Calculated properties

Task: estimate the r2SCAN meta-GGA result for KCoO2 (P4/nmm) (remark: the magnetic order is undecided).
Answer: total magnetic moment per atom 0.00 μ_B/atom

Q: What does r2SCAN meta-GGA give for La2Sn2O7 (lanthanum stannate) (P-1)?
A: The total magnetic moment per atom is 0.00 μ_B/atom.

Q: What does r2SCAN meta-GGA give for Nb2NiSi2 (P4/mbm)?
A: The shear modulus is 105 GPa and the Young's modulus (Y) is 269 GPa.

Q: What does strained cells' levels (r2SCAN, without spin-orbit coupling) give for Li2ZnGeTe4 (I-4)?
A: The deformation potential constant for holes is 1.2 eV.

Q: What does r2SCAN+rVV10 give for AgSn4Se5 (I4/m)?
A: The total magnetic moment per atom is 0.00 μ_B/atom.

Q: What does r2SCAN meta-GGA give for Mg2ZrO4 (C2/m)?
A: The volume is 12.9 Å³/atom.

Task: estimate the r2SCAN+rVV10 result for MgGa2H2F6 (P-3m1).
Answer: total magnetic moment per atom 0.00 μ_B/atom

Q: What does r2SCANh give for Ba3SnN (P21/c)?
A: The heat of formation is -0.70 eV atom⁻¹.

Q: What does r2SCAN meta-GGA give for the (015) surface of Hf3Cu4Si4 (Immm)?
A: The surface energy γ is 1.77 J/m^2.

Q: What does G0W0 with spin-orbit coupling give for SbAsTe3 (C2/m)?
A: The calculated Eg is 0.31 eV.

Q: What does r2SCAN meta-GGA give for Li2Y4InGe4 (C2/m)?
A: The crystallographic density Dx is 5.47 g/cc, the decomposition energy (negative if stable) is 3 meV/atom, the cohesive energy (E_coh) is 4.25 eV atom⁻¹ and the electronic DOS g(EF) is 0.25 per eV per atom.

Q: What does r2SCAN meta-GGA give for YRhSi (Pnma)?
A: The bulk modulus B0 is 131 GPa.

Task: estimate the r2SCAN+rVV10 result for AgAl3As2Te2 (C2).
Answer: shear modulus 27 GPa and Young's modulus (Y) 71 GPa

Q: What does r2SCAN+U give for Ba3Fe2O6 (P21/c)?
A: The bulk modulus B0 is 46 GPa.

Task: estimate the G0W0@r2SCAN, with spin-orbit coupling where it matters, averaged at 300 K, over all directions result for Ag2GaBS4 (I-4).
Answer: average effective mass of holes in one-shot GW 1.022 mₑ

Q: What does r2SCAN meta-GGA give for the (510) surface of Fe7Ni3 (C2/m)?
A: The surface energy γ is 2.29 J/m^2.

Q: What does r2SCAN meta-GGA give for the (115) surface of Ta2Pd (Fmmm)?
A: The surface energy γ is 2.48 J/m^2.

Task: estimate the r2SCAN meta-GGA result for RbSn3 (P63/mmc).
Answer: heat of formation -0.14 eV atom⁻¹

Q: What does r2SCAN+DMFT at 600 K with a fixed double counting give for V3Co20B6 (Fm-3m)?
A: The change in resistivity ρ on lowering the assumed scattering rate from Γ to Γ/10 is 43 % and the paramagnetic DMFT electronic thermal conductivity at 600 K is 14.1 W/(m K).

Task: estimate the r2SCAN meta-GGA result for WSn2 (Fddd).
Answer: heat of formation 0.27 eV atom⁻¹

Task: estimate the r2SCAN+U result for Y3CuO6 (P-1).
Answer: crystallographic density Dx 5.50 g/cc and decomposition energy (negative if stable) 34 meV/atom

Task: estimate the r2SCAN meta-GGA result for Nd2Rh2Pd4B (P4/mmm) (remark: 4f moments left out).
Answer: total magnetic moment per atom 0.00 μ_B/atom

Q: What does Boltzmann equation in r2SCAN+rVV10 give for altaite (lead telluride)?
A: The off-diagonal fraction κOD/κL at 300 K (BTE, r2SCAN) is 5.00 %, the ratio of largest to smallest principal lattice thermal conductivity at 300 K from the phonon Boltzmann equation at the r²SCAN level is 1.00, the 300 K lattice thermal conductivity (LTC) in the lowest-κ direction from r2SCAN Boltzmann transport calculations is 1.86 W/(m K), the average phonon broadening relative to mode frequency at 300 K from the BTE with the r2SCAN functional is 4.90 % and the r2SCAN BTE lattice thermal conductivity at 300 K, averaged over x, y and z is 1.86 W/(m K).
As measured, it has a thermal conductivity of 2.3 W/(m K) (altaite, 298 K).

Task: estimate the r2SCAN meta-GGA result for AgZn2InPo4 (I-42m).
Answer: volume 34.4 Å³/atom

Task: estimate the r2SCAN meta-GGA result for the (110) surface of AgCu2SbSe4 (I-4).
Answer: surface energy γ 0.29 J/m^2

Task: estimate the Meep, on r2SCAN result for AgRhTe4 (P2/m).
Answer: extinction ratio of the wire grid at 193 nm 19.6 dB and transmittance of the wire-grid polariser at a wavelength of 193 nm 27 %

Q: What does r2SCAN+rVV10 give for InTa2Se4 (Imm2)?
A: The bulk modulus B0 is 49 GPa.

Task: estimate the r2SCAN meta-GGA result for the (001) surface of Ta6O (C2/m).
Answer: surface energy γ 2.40 J/m^2

Q: What does r2SCAN meta-GGA give for K2BaO2 (P-3m1)?
A: The shear modulus is 19 GPa and the Young's modulus (Y) is 49 GPa.

Task: estimate the r2SCAN meta-GGA result for A15 V3As (Pm-3n).
Answer: heat of formation -0.53 eV atom⁻¹

Q: What does HSE06 hybrid DFT give for Sr2MgGe2O7 (P-421m)?
A: The heat of formation is -2.47 eV atom⁻¹.

Q: What does r2SCAN+rVV10 give for the (120) surface of C6O3N6 (P212121)?
A: The E_vac − E_VBM is 7.94 eV.